crystal & space group & method & density [g/cc] \\
\hline
AuLaSb₂ & P4/nmm & r2SCAN+rVV10 & 9.23 \\